Within RPBE//rev-vdW-DF2, H-covered Al3Ti(110) surface with Al termination (atomic H adlayer) (1.4 nm² surface supercell) (remark: not checked against measurements) is found to have an integral formation energy per adsorbate at 15.0 nm⁻², referred to gaseous H2 of 0.03 eV, an integral formation energy per adsorbate at 17.1 nm⁻², referred to gaseous H2 of 0.03 eV and an integral formation energy per adsorbate at 21.4 nm⁻², referred to gaseous H2 of 0.05 eV.